DFT results

r²SCAN+rVV10 predicts that monoclinic SnHgCl₃ [C2/m] has a frequency of the highest phonon mode at Γ without the non-analytical term correction (NAC) of 280 cm⁻¹.

r²SCAN+rVV10 gives tetragonal CsBr₂Cl [P4/mmm] a frequency of the highest phonon mode at Γ without the non-analytical term correction (NAC) of 249 cm⁻¹.